Simulation summary

formula, space group, case, method, remark, "direct nonradiative multiphonon electron capture cross section at room temperature, initial charge state 0 [cm²]"
diamond cubic Si, Fd-3m, "vacancy of Si, net spin 0 μB at charge 0 and 1 μB at charge -1", HISS + one-dimensional multiphonon theory with HSE06 coupling, "the spin is unsure; a lower electronic state was found; from an extrapolated curve; such values missed their lab check badly, and real capture can be far faster", 6.1e-16